DFT results

orthorhombic NbW<sub>2</sub>MoS<sub>8</sub> (Pmm2), neutral vacancy on the W sublattice (V<sub>W</sub>) (site 2 of 2), 24-atom cell / GFN1-xTB (tight binding) / D(E) averaged from about 0.4 eV below to about 0.4 eV above E<sub>F</sub> 0.578 states/eV per atom
tetragonal Pt<sub>3</sub>Fe (P4/mmm), Au-on-Pt substitution (Au<sub>Pt</sub>) (site 1 of 2), 1 in 24 / r²SCAN / D(E) averaged from about 0.4 eV below to about 0.4 eV above E<sub>F</sub> 0.710 states/eV per atom / net magnetic moment of the simulation cell (spin only) 0.000 μ_B / maximum local spin moment 3.631 μ_B
monoclinic RuPt<sub>2</sub>Al<sub>3</sub> (P2/m) / SCAN / D(E) averaged from about 0.4 eV below to about 0.4 eV above E<sub>F</sub> 0.285 states/eV per atom
cubic Te<sub>3</sub>Se (Im-3m) / PBEsol / D(E) averaged from about 0.4 eV below to about 0.4 eV above E<sub>F</sub> 0.581 states/eV per atom